DFT results

amorphous form of InGaZnO4, O atom (bonded to 1 Ga and 2 Zn; to 2 In and 1 Zn without the defect; 1.78 Å from the defect) at interstitial H (charge -1; as a hydroxyl; nearest metals Zn at 2.2 Å, Ga at 2.4 Å, Ga at 2.6 Å, In at 2.7 Å and Ga at 3.1 Å); r2SCAN (remark: not checked against measurements; a learned potential made the glass; the structure isn't a minimum in HSE06; metals trap two of the electrons, and in HSE06 such forms are almost never as stable as charge +1; includes a lasting rearrangement of the glass; without the cell's charged background, about 0.2 eV higher per unit of positive charge; with the core hole its sign may differ); ΔEB(O 1s, initial state) with respect to the pristine-film O average: -0.37 eV; initial-state ΔBE(O 1s) vs. the same atom without the defect: -0.66 eV